Calculated properties

Crystal & Space group & System & Method & Strain energy E$_{s}$ [meV/atom] & Average in-plane stress (σ$_{xx}$ + σ$_{yy}$)/2 (tensile > 0) [GPa] \\
\hline
Li9BiSb2 & Immm & +1.5% biaxial strain in the (001) plane, other dimensions held & HSE06 hybrid DFT & 2.202 & 1.282 \\